Simulation summary

When a (001)-oriented surface of RuY3Ba [Pmma, No. 51] (13.3 Å thick film) is calculated with PBEsol, the work function is 2.78 eV.
When a (10-10)-oriented surface of Sn2Ir2Mg [P-3m1, No. 164] (11.6 Å thick film) is calculated with PBEsol, the work function is 4.67 eV.